First-principles data

In<sub>2</sub>O<sub>3</sub> in the amorphous phase, O atom (bonded to 4 In; 3.35 Å from the defect) at an O vacancy holding two H (charge 0; as two H on metals; the missing O was bonded to 4 In; nearest metals In at 2.1 Å, In at 2.2 Å, In at 2.4 Å, In at 2.9 Å and In at 3.9 Å) | DFT (r2SCAN) (remark: not checked against measurements; a learned potential made the glass; with the core hole its sign may differ) | initial-state O 1s binding-energy shift (relative to its element's mean in the defect-free film) -0.28 eV | initial-state O 1s binding-energy shift (relative to the same atom without the defect) -0.12 eV